Simulation summary

| formula | space group | system | method | isotropic ¹⁷O hyperfine coupling a [MHz] | axial ¹⁷O hyperfine coupling b (A∥ = a + 2b) [MHz] | quadrupole coupling eQVzz/h of ¹⁷O [MHz] | field-gradient asymmetry η | net spin on the atom (in its Voronoi cell) [electrons] | net s spin on the atom (in its PAW sphere) [electrons] |
|---|---|---|---|---|---|---|---|---|---|
| α-Al2O3 | No. 167 | Rh_Al, charge -1, spin 1/2, about C1 symmetry, nucleus: O with 3 Al at 1.78 to 1.93 Å and 1 Rh at 2.21 Å, 2.21 Å from the atom with the most spin | hybrid DFT (HSE06) | -79.9 | -16.1 | 2.37 | 0.63 | 0.096 | 0.009 |
| monoclinic HfO2 | P21/c | Lu on Hf's site next to interstitial Li, charge +1, spin 1/2, about C1 symmetry, nucleus: O with 3 Hf at 2.05 to 2.15 Å, 2.7 Å from the atom with the most spin | hybrid DFT (HSE06) | -7.00 | -8.02 | 0.76 | 0.70 | 0.045 | 0.001 |